First-principles data

DFT-r2SCAN run on C3Pb2Zr5 (space group R-3m) finished: enthalpy of formation = -0.86 eV/atom
r²SCAN+rVV10 run on chalcopyrite As2MgSi finished: enthalpy of formation = -0.41 eV/atom
DFT-r2SCAN run on C3Mg2 (space group C2/m) finished: enthalpy of formation = 0.11 eV/atom [observed: C3Mg2 (Pnnm): formation enthalpy 79.5 kJ/mol (298 K)]
DFT-r2SCAN run on ilmenite CdO3Sn (space group R-3) finished: enthalpy of formation = -1.64 eV/atom